Simulation summary

[ωB97X-D3(BJ)] gas-phase abstraction Rh(EtCp)(chd) + OH → Rh(cyclo[C(CHCH3)CHCHCHCH])(chd) + H2O, chd: 1,3-cyclohexadiene: Rh Hirshfeld charge (first product) = 0.33 e, length of the newly formed O–H bond in the second product = 0.96 Å, Mayer bond order of the second product's new oxygen–hydrogen bond = 1.00, O Hirshfeld charge (product 2) = -0.33 e